| formula | space group | case | theory | remark | energy of formation [eV] |
|---|---|---|---|---|---|
| CaZnPI | R3m | neutral Zn vacancy, 28-atom cell, from the pure elements | DFT (PBE) | - | 2.7 |
| CuPt-ordered GaAlAs2 | R3m | neutral F interstitial, 28-atom cell, from the pure elements | DFT (PBEsol) | - | -2.4 |
| HfReSi | P31m | neutral Hf-on-Re antisite, 27-atom cell, from the pure elements | rSCAN | doubtful: it includes the strain energy of another functional's geometry | 1.6 |
| PdNi | C2/m | neutral Pd-site vacancy (next to 10 Ni and 2 Pd), 24-atom cell, Ni-rich | r2SCAN meta-GGA | doubtful: it includes the strain energy of another functional's geometry | 1.5 |
| Hf3ZrO8 | P1 | neutral Hf-site vacancy (site 1 of 3), 24-atom cell, from the pure elements | LAK | doubtful: it includes the strain energy of another functional's geometry | 17.2 |
| BiSbSeTe2 | - | neutral Te-site vacancy (site 3 of 4) in a sheet, 20-atom cell, from the pure elements | r2SCAN meta-GGA | - | 1.6 |
| AuSn | Cmcm | neutral Au-site vacancy, under -1.5% of biaxial strain in the (11-20) plane, 32-atom cell, Sn-rich | WC | doubtful: it includes the strain energy of another functional's geometry | 0.1 |
| Ti3Ta3Ru4Cu2 | P-3m1 | neutral Ru-site vacancy (8-fold site), 36-atom cell, from the pure elements | PET-OMat-S (machine-learned potential) | - | 2.2 |
| hexagonal WSi2 | - | neutral Si-site vacancy, 27-atom cell, W-rich | DFT (PBE) | - | 0.6 |
| hP12-WB2 | P63/mmc | neutral B-site vacancy (site 1 of 3), 48-atom cell, B-rich | r2SCAN meta-GGA | - | 2.6 |
| Ti2SnN3Br | P4/mmm | neutral N-site vacancy (5-fold site), 28-atom cell, from the pure elements | DFT (PBE) | doubtful: it includes the strain energy of another functional's geometry | 1.4 |
| W4S3Se5 | P3m1 | neutral W vacancy (site 2 of 4), 36-atom cell, from the pure elements | MACE-MPA-0+D3(BJ) (machine-learned potential) | - | 3.6 |